reaction Ru(cyclo[CCHCHCHCHCH])(tmm)* → Ru(tmm)* + cyclo[CCHCHCHCHCH]* on Ru(0001), tmm: trimethylenemethane by RPBE//rev-vdW-DF2 -> E$_a$ from the adsorbed reactant 0.79 eV
H atom transfer from adsorbed CH$_3$ to the Si-terminated TaSi$_2$(10$\bar{1}$2) surface, leaving CH$_2$* by rev-vdW-DF2 (remark: this method missed its lab check) -> E$_a$ from the adsorbed reactant 0.75 eV
the reaction Mo(CH2CHCH2)Cp(CO)2* → Mo(CH2CHCH2)Cp(CO)* + CO* on Mo(321) by optB88-vdW//rev-vdW-DF2 (remark: the same calculation in rev-vdW-DF2 missed its lab check; the barrier may be far too high, as the path may not begin at the reactant's lowest pose) -> E$_a$ from the adsorbed reactant 1.34 eV, transition-state energy relative to the gas-phase reactant -3.84 eV
reaction CCCC* → 2 C2* on Si-terminated MnP-type RhSi(011) (axes b < a < c) by RPBE//rev-vdW-DF2 -> E$_a$ from the adsorbed reactant 2.31 eV
elementary step CH$_3$C(CH)NC* + * → CH$_3$C(C)NC* + H* on Ni(111) by RPBE//rev-vdW-DF2 -> E$_a$ from the adsorbed reactant 0.41 eV
the reaction HN(CH3)2* → N(CH3)2* + H* on Si-terminated TiSi(210) (axes b < c < a) by optB88-vdW//rev-vdW-DF2 (remark: the same calculation in rev-vdW-DF2 missed its lab check) -> E$_a$ from the adsorbed reactant 1.14 eV, transition-state energy relative to the gas-phase reactant -0.33 eV
the reaction Ni(tmeda)* → Ni(CH3N(CH2)CH2CH2N(CH3)CH3)* + H* on Ni/Si-terminated NiSi(111), tmeda: tetramethylethylenediamine by rev-vdW-DF2 (remark: this method missed its lab check) -> E$_a$ from the adsorbed reactant 1.47 eV
H atom transfer from adsorbed SiH$_2$Br$_2$ to the Si-terminated Mo$_3$Si(110) surface, leaving SiHBr$_2$* by optB88-vdW//rev-vdW-DF2 (remark: the same calculation in rev-vdW-DF2 missed its lab check; it probably has a faster way to split) -> E$_a$ from the adsorbed reactant 0.13 eV, transition-state energy relative to the gas-phase reactant -1.43 eV